DFT results

Task: estimate the GGA-PBE result for LiIrZn2 (Fm-3m) (remark: without LO-TO splitting).
Answer: highest Γ-point phonon frequency 376 cm⁻¹